formula	space group	case	theory	surface energy σ [J/m2]
(100)-oriented Ti3GaN surface	P4/mbm, no. 127	film thickness 8.5 Å	PET-OMat-S (machine-learned potential)	1.91